## anti-Ruddlesden-Popper Ca4Sb2O (space group I4/mmm), (101) surface, ending in half a plane of CaO over Ca
r2SCAN+rVV10 results
surface energy per unit area: 0.95 J m⁻²

## ErPS (space group Pnma), (100) surface, ending in P over ErS
r2SCAN results
surface energy per unit area: 0.85 J m⁻²